fragmentation of an isolated PCl$_2$(NCO) molecule into PCl$_2$⁻ and NCO upon electron attachment
functional: B2GP-PLYP-D3(BJ)//ωB97X-D3(BJ)
remark: not checked against measurements
thermochemical threshold at 0 K: 2.11 eV

surface-hydroxylated bixbyite-structured Y$_2$O$_3$(111) bearing 3.1 bridge-bonded OH per nm², C atom (in C6H6N; bonded to N and 2 C, and to Y of the surface) of the adsorbed product of the step OH* + aniline → NHPh* + H2O, coverage 0.52 × 10¹⁴ cm⁻²
functional: r²SCAN ΔSCF on r²SCAN+rVV10 geometries
remark: not checked against measurements; the product may have lower forms
ΔE$_B$(C 1s) relative to C bound to N and 2 C in aniline(g): -1.43 eV
initial-state part of the C 1s shift (relative to C bonded to N and 2 C in gaseous aniline): -0.21 eV
final-state (screening) part of the C 1s shift (relative to C bonded to N and 2 C in gaseous aniline): -1.22 eV

aqueous 1:1 reaction between [TiO(OH)$_4$]²⁻ and neutral C$_3$H$_4$O$_4$ yielding [TiO(C$_3$H$_2$O$_4$)(OH)$_2$]²⁻ with loss of 2 H$_2$O, ligand, in any protonation state: malonate
functional: LC-ωPBE-D3(BJ)/SMD//B3LYP-D4 with no outer waters
remark: not checked against measurements, and ωB97M-V/SMD's mean absolute error on binding constants is 8.1 log units
log10(K$_{eq}$) at T = 25 °C: 21.9

amorphous Si3N4 with 4.3 NH2 and 4.3 NH per nm², reaction OctSH → C8H17S* + H* (by S-H scission, opening one of the surface's Si-N bonds; OctSH = 1-octanethiol), 2.33 nm² cell
functional: rev-vdW-DF2//r²SCAN+rVV10
remark: not checked against measurements; its edge-sharing tetrahedra may be unusually reactive; one patch of a glass that a learned potential made; the slab has a lower form
reaction energy from the separated reactants to the adsorbed products: -0.61 eV

the gas-phase reaction cyclo[C(CH2CH3)(SiCl3)CHCHCHCH] → EtCp + SiCl3
functional: ωB97M(2)//PBE0-D3(BJ)
remark: not checked against measurements
molar enthalpy of reaction at 298 K: 312.2 kJ/mol

C$_2$H$_4$/CoSi$_2$(110) with mixed Co/Si termination
functional: detailed balance with unit sticking on optB88-vdW//rev-vdW-DF2
remark: the same calculation in rev-vdW-DF2 missed its lab check on binding energies
log10 k$_{des}$ (s⁻¹) at 200 °C: 1.9
log10 k$_{des}$ (s⁻¹) at 300 °C: 4.5
log10 k$_{des}$ (s⁻¹) at 400 °C: 6.3

Σ21 (4-21)[11-2] symmetric tilt grain boundary in rock-salt TaC
functional: DFT (r2SCAN)
remark: not checked against measurements
GB energy: 2.604 J/m^2
grain boundary excess volume per unit area: 0.45 Å

bare (110)-oriented molybdenum surface, C atom (bonded to 3 H and C) of intact adsorbed RuCpEt(CO)2, coverage 0.89 × 10¹⁴ cm⁻²
functional: RPBE ΔSCF on r²SCAN+rVV10 geometries
remark: not checked against measurements
core-level C 1s binding-energy shift (relative to C bonded to 3 H and C in gaseous RuCpEt(CO)2, after adding the adsorbate-free surface's work function): -0.99 eV

H atom transfer from adsorbed CH$_2$C(CH$_2$)NH to the Si-terminated NiSi$_2$(111) surface, leaving CH$_2$C(CH$_2$)N*
functional: harmonic transition-state theory on r²SCAN+rVV10//rev-vdW-DF2
remark: the same calculation in rev-vdW-DF2 missed its lab check on barriers
log10 of the forward rate coefficient in s⁻¹ at 200 °C: -0.2
log10 of the forward rate coefficient in s⁻¹ at 300 °C: 2.2
log10 of the forward rate coefficient in s⁻¹ at 400 °C: 3.8
log10 of the site-normalized backward rate constant in s⁻¹ at unit coverages, 300 °C: 4.0

gaseous RhCl(PF3), name: chloro(trifluorophosphine)rhodium
functional: ωB97M-V without VV10//ωB97X-D3(BJ)
remark: not checked against measurements; a ground state's spin is unsure
mean electronic polarisability at zero frequency: 11.2 Å3

aqueous cleavage of the Si-N bond of Si(SiH3)(NH2)2-NHSiH3 (a cluster model of silicon-rich nitride) by water (helped by H3PO4), plus 3 explicit H2O, etchant conc. 1 M, proceeding associatively
functional: PBE0-D3(BJ)/SMD//B3LYP-D4
remark: this method missed its lab check
Gibbs energy of the third reaction intermediate (adduct) minus the summed Gibbs energies of the individual reactants at 25 °C: -24.6 kJ/mol
free energy ΔG of the fourth reaction intermediate referenced to infinitely separated reactants (adduct, 25 °C): -33.6 kJ/mol
Gibbs energy change from the separated reactants to the fifth transition state (Si–N bond rupture) at 25 °C: -28.0 kJ/mol
ΔG of the product complex vs. separated reactants (25 °C): -82.4 kJ/mol

gas-phase dissociation AlH(OSiMe3) → Al(OSiMe3) + H
functional: CCSD(T)//ωB97X-D3(BJ)
remark: not checked against measurements
BDE(0 K): 1.42 eV